Computed values

amorphous In-Ga-O with In:Ga = 1:2, Ga atom (bonded to 5 O; 3.58 Å from the defect) at interstitial H (charge +1; as a hydroxyl; nearest metals Ga at 2.4 Å, Ga at 2.5 Å, In at 2.6 Å, In at 2.9 Å and In at 3.1 Å) / LAK on r2SCAN geometries (remark: such values missed their lab check; a learned potential made the glass) / C_Q (e²qQ/h) of ⁷¹Ga: 24.7 MHz
amorphous InGaZnO4 of low density (4.75 g/cm³), Ga atom (bonded to 4 O; 3.71 Å from the defect) at interstitial H (charge -1; as H on metal; nearest metals Zn at 1.6 Å, Zn at 1.7 Å, Ga at 3.7 Å, In at 3.8 Å and Zn at 3.9 Å) / HSE06 on r2SCAN geometries (remark: such values missed their lab check; a learned potential made the glass; usually not the lowest form at this charge; includes a lasting rearrangement of the glass) / C_Q (e²qQ/h) of ⁷¹Ga: -9.4 MHz
Ga2O3 in the amorphous phase, Ga atom (bonded to 4 O; to 5 O without the defect; 2.44 Å from the defect) at an O vacancy (charge +2; the missing O was bonded to 4 Ga; nearest metals Ga at 1.9 Å, Ga at 2.1 Å, Ga at 2.4 Å, Ga at 2.6 Å and Ga at 3.1 Å) / HSE06 on r2SCAN geometries (remark: such values missed their lab check; a learned potential made the glass) / C_Q (e²qQ/h) of ⁷¹Ga: 14.7 MHz
amorphous Ga-Zn-O with Ga:Zn = 1:1, Ga atom (bonded to 4 O; 2.57 Å from the defect) at an O vacancy holding two H (charge +2; as one H on metal and a hydroxyl; the missing O was bonded to 2 Ga and 1 Zn; nearest metals Ga at 1.7 Å, Ga at 2.1 Å, Zn at 2.2 Å, Zn at 3.3 Å and Zn at 3.5 Å) / LAK on r2SCAN geometries (remark: such values missed their lab check; a learned potential made the glass) / C_Q (e²qQ/h) of ⁷¹Ga: -16.3 MHz
amorphous Ga-Zn-O with Ga:Zn = 2:1, Ga atom (bonded to 4 O; 2.90 Å from the defect) at an O vacancy (charge +2; the missing O was bonded to 1 Ga and 2 Zn; nearest metals Ga at 1.9 Å, Zn at 2.9 Å, Ga at 2.9 Å, Zn at 3.0 Å and Zn at 3.1 Å) / HSE06 on r2SCAN geometries (remark: such values missed their lab check; a learned potential made the glass) / C_Q (e²qQ/h) of ⁷¹Ga: -18.9 MHz
amorphous Ga-Zn oxide (Ga:Zn = 5:1), Ga atom (bonded to 5 O at 1.87 to 2.00 Å), defect-free, quenched sample 1 / LAK on r2SCAN geometries (remark: such values missed their lab check; a learned potential made the glass) / C_Q (e²qQ/h) of ⁷¹Ga: 10.8 MHz
amorphous In-Ga-Zn oxide (In:Ga:Zn = 1:3:2), Ga atom (bonded to 4 O; 3.29 Å from the defect) at an O vacancy holding one H (charge -1; as H on metal; the missing O was bonded to 2 In and 1 Ga; nearest metals Ga at 1.8 Å, In at 1.8 Å, In at 2.0 Å, Ga at 3.2 Å and Ga at 3.2 Å) / r2SCAN meta-GGA (remark: such values missed their lab check; a learned potential made the glass; it may ionize in a larger cell; metals trap two of the electrons, and in HSE06 such forms are almost never as stable as charge +1) / C_Q (e²qQ/h) of ⁷¹Ga: 22.5 MHz / η (EFG): 0.39
amorphous In-Ga-O with In:Ga = 1:5, Ga atom (bonded to 4 O; 3.43 Å from the defect) at an O vacancy (charge 0; the missing O was bonded to 3 Ga; nearest metals Ga at 1.4 Å, Ga at 1.5 Å, Ga at 2.3 Å, Ga at 2.7 Å and Ga at 3.4 Å) / HSE06 on r2SCAN geometries (remark: such values missed their lab check; a learned potential made the glass; includes a lasting rearrangement of the glass) / C_Q (e²qQ/h) of ⁷¹Ga: 18.0 MHz
amorphous In-Ga-O with In:Ga = 1:1, Ga atom (bonded to 4 O at 1.82 to 1.86 Å), quenched sample no. 3, free of defects / r2SCAN meta-GGA (remark: such values missed their lab check; a learned potential made the glass) / C_Q (e²qQ/h) of ⁷¹Ga: 13.9 MHz / η (EFG): 0.62
non-crystalline In–Ga–Zn oxide with [In]:[Ga]:[Zn] = 2:2:1, Ga atom (bonded to 5 O at 1.86 to 2.06 Å) (the highest in coupling of 3 such), quenched sample no. 5, free of defects / r2SCAN with semicore states (remark: such values missed their lab check; a learned potential made the glass) / C_Q (e²qQ/h) of ⁷¹Ga: 3.3 MHz
amorphous Ga-Zn-O with Ga:Zn = 1:2, Ga atom (bonded to 4 O; 3.03 Å from the defect) at an O vacancy (charge +2; the missing O was bonded to 4 Zn; nearest metals Zn at 2.1 Å, Zn at 2.4 Å, Zn at 2.5 Å, Zn at 2.9 Å and Ga at 3.0 Å) / r2SCAN meta-GGA (remark: such values missed their lab check; a learned potential made the glass; includes a lasting rearrangement of the glass) / C_Q (e²qQ/h) of ⁷¹Ga: 7.9 MHz / η (EFG): 0.84
non-crystalline In–Ga–Zn oxide with [In]:[Ga]:[Zn] = 2:1:1, Ga atom (bonded to 5 O; to 6 O without the defect; 2.80 Å from the defect) at interstitial H (charge -1; as a hydroxyl; nearest metals Ga at 2.4 Å, Ga at 2.7 Å, In at 2.7 Å, Ga at 2.8 Å and Ga at 3.1 Å) / r2SCAN meta-GGA (remark: such values missed their lab check; a learned potential made the glass; the structure isn't a minimum in HSE06; it may ionize in a larger cell; metals trap two of the electrons, and in HSE06 such forms are almost never as stable as charge +1) / C_Q (e²qQ/h) of ⁷¹Ga: -16.7 MHz / η (EFG): 0.41
amorphous In-Ga oxide (In:Ga = 3:1), Ga atom (bonded to 4 O at 1.81 to 1.89 Å) (the lower in coupling of 2 such), defect-free, quenched sample 1 / r2SCAN with semicore states (remark: such values missed their lab check; a learned potential made the glass) / C_Q (e²qQ/h) of ⁷¹Ga: -21.8 MHz
non-crystalline In–Ga–Zn oxide with [In]:[Ga]:[Zn] = 1:3:6, Ga atom (bonded to 4 O; 3.81 Å from the defect) at an O vacancy (charge 0; the missing O was bonded to 1 Ga and 3 Zn; nearest metals Zn at 1.5 Å, Ga at 1.5 Å, Zn at 2.0 Å, Zn at 2.3 Å and Zn at 3.4 Å) / HSE06 on r2SCAN geometries (remark: such values missed their lab check; a learned potential made the glass) / C_Q (e²qQ/h) of ⁷¹Ga: 17.1 MHz
amorphous In-Ga-Zn oxide (In:Ga:Zn = 1:4:1), Ga atom (bonded to 5 O; 3.62 Å from the defect) at an O vacancy (charge +2; the missing O was bonded to 2 In and 1 Ga; nearest metals Ga at 2.2 Å, In at 2.5 Å, In at 2.6 Å, Ga at 3.1 Å and In at 3.4 Å) / HSE06 on r2SCAN geometries (remark: such values missed their lab check; a learned potential made the glass) / C_Q (e²qQ/h) of ⁷¹Ga: 22.8 MHz
amorphous In-Ga-Zn oxide (In:Ga:Zn = 1:2:1), Ga atom (bonded to 4 O; 3.78 Å from the defect) at interstitial H (charge +1; as a hydroxyl; nearest metals Zn at 2.4 Å, Ga at 2.4 Å, In at 2.4 Å, Ga at 2.8 Å and In at 2.8 Å) / HSE06 on r2SCAN geometries (remark: such values missed their lab check; a learned potential made the glass) / C_Q (e²qQ/h) of ⁷¹Ga: 5.3 MHz